{"formula": "Ga3AlN4", "sg": "Pm", "xc": "r²SCAN", "largest eigenvalue of κ_lat (r2SCAN, phonon BTE, T = 300 K) [W/(m K)]": 164.85}
{"formula": "MgCN2 (magnesium carbodiimide)", "sg": "R-3m", "xc": "r2SCAN+rVV10", "density [g/cc]": 2.48, "energy relative to competing phases [meV per atom]": -324, "energy of cohesion [eV per atom]": 5.57}
{"formula": "BaZnOS (barium zinc oxysulfide)", "sg": "Cmcm", "xc": "HSE", "calculated E_g^dir [eV]": 3.69}
{"formula": "CuSbS", "sg": "Pmn2_1", "xc": "r2SCAN, harmonic", "r2SCAN wavenumber of the lowest Γ-point optical phonon (negative when imaginary) [cm^-1]": 64, "ω_max(Γ) (r2SCAN, no LO-TO splitting) [cm^-1]": 306, "minimum r2SCAN phonon frequency at cell-doubling zone-boundary points (negative if imaginary) [cm^-1]": 12, "phonon ω_min (r2SCAN, negative if imaginary, else 0) [cm^-1]": 0, "upper limit of the r2SCAN phonon spectrum [cm^-1]": 307, "r²SCAN mean phonon frequency [cm^-1]": 148}
{"formula": "TmMg3Au2", "sg": "P-62m", "xc": "r²SCAN", "remark": "4f moments left out", "magnetic moment per atom [μ_B/atom]": 0.00}
{"formula": "Y4SeS5", "sg": "C2/m", "xc": "HSE", "calculated bandgap [eV]": 1.37}
{"formula": "Ti7Sn3O20", "sg": "Cmmm", "xc": "HSE", "calculated bandgap [eV]": 3.30}
{"formula": "Bi2O2Te (bismuth oxytelluride)", "sg": "I4/mmm", "xc": "Meep, on r2SCAN with the gap of HSE06", "WGP extinction ratio at 365 nm [dB]": 45.9, "wire-grid polarizer transmittance at 365 nm [%]": 60}
{"formula": "CdAlAsSe", "sg": "R3m", "xc": "r²SCAN", "static k value": 10.3}
{"formula": "MgCd4Se5", "sg": "I-4", "xc": "r2SCAN+rVV10", "incompressibility [GPa]": 53}
{"formula": "Ti2Ga3Al", "sg": "I-4m2", "xc": "r²SCAN", "shear modulus [GPa]": 80, "Young's modulus E [GPa]": 195}
{"formula": "CsK(ClO4)2", "sg": "P2_1/m", "xc": "r2SCANh", "clamped-ion dielectric permittivity ε(∞)": 2.14, "frequency of the lowest-lying optic mode at the zone centre [cm^-1]": 15, "highest zone-centre phonon wavenumber with the longitudinal-optical (LO) correction [cm^-1]": 1230}
{"formula": "Sc2GeS", "sg": "R-3m", "xc": "r²SCAN", "remark": "without scattering by electrons; metallic, and in good metals electrons carry most of the heat; the lattice part leaves out scattering by electrons, so may be too high", "electronic contribution to the thermal conductivity at 300 K (Wiedemann–Franz law) [W/(m K)]": 28.00, "r2SCAN-BTE κ_l ∥ a at 300 K [W/(m K)]": 13.76, "κ_ph(300 K) parallel to b from the Peierls–Boltzmann equation at the r²SCAN level [W/(m K)]": 13.76, "lattice contribution to the c-axis thermal conductivity at 300 K from Boltzmann transport theory at the r2SCAN level [W/(m K)]": 13.50, "direction-averaged phonon thermal conductivity of the isotopically pure crystal at 300 K from the Boltzmann transport equation with r2SCAN [W/(m K)]": 14.22, "largest eigenvalue of κ_lat (r2SCAN, phonon BTE, T = 300 K) [W/(m K)]": 13.76}
{"formula": "In3CrF6", "sg": "R-3", "xc": "r²SCAN", "shear modulus [GPa]": 9, "Young's modulus E [GPa]": 23}
{"formula": "Sc4ZnAl3", "sg": "R-3m", "xc": "isotropic Eliashberg theory in r2SCAN", "superconducting transition temperature from isotropic Eliashberg theory [K]": 0.0}
{"formula": "Sc8C3OS4", "sg": "R-3m", "case": "wavelength: 633, thickness: 10", "xc": "GGA-PBEsol", "minimum plasma frequency over polarization directions [eV]": 3.52, "ω_p,mid/ω_p,max (principal values)": 1, "photon-energy span of the optically clear window above the lowest-lying plasmon mode [eV]": 0.07, "R(633 nm) [%]": 36, "plasmonic quality factor −ε_1/ε_2 at 633 nm": 0.00, "lightness index L*": 66}